Cs-I: calculated and measured properties

Lattice constant a. Measurements give 6.14 Å and 6.141 Å (bcc). Calculations give 5.763 Å with DFT-LDA, 6.177 Å with AM05, 5.853 Å with rVV10, 6.291 Å with BLYP, 6.25 Å with PBE0, 6.156 Å with GGA-PBE, 6.267 Å with r²SCAN, 6.296 Å with r2SCAN0, 6.233 Å with HSE, 5.901 Å with optB88-vdW, 6.276 Å with r2SCANh, 6.216 Å with revTPSS, 6.006 Å with GGA-PBEsol and 6.178 Å with revPBE+D3.

Transverse speed of sound. Measurements give 590 m/s, or 0.59 km/s (bcc). Calculations give 0.61 km/s with r²SCAN and 0.793 km/s with PET-MAD-S 1.6 (machine-learned potential).

Young's modulus. Experiment gives 1.76 GPa (bcc), 1.7 GPa (bcc, 300 K, annealed), 1.72 GPa (bcc) and 1.69 GPa (bcc). Calculations give 1.83 GPa with r2SCAN+D4, 2.9 GPa with PET-MAD-S 1.6 (machine-learned potential), 2.1 GPa with optB88-vdW, 1.77 GPa with r²SCAN, 1.87 GPa with GGA-PBEsol, 1.95 GPa with r2SCAN+rVV10, 4.49 GPa with MACE-MPA-0 (machine-learned potential), 2.42 GPa with DFT-LDA, 2.29 GPa with HSE06+D3, 1.68 GPa with PW91, 6.29 GPa with vdW-DF, 2.08 GPa with PBE+D3(BJ), 1.69 GPa with GGA-PBE and 1.89 GPa with r2SCAN+D3.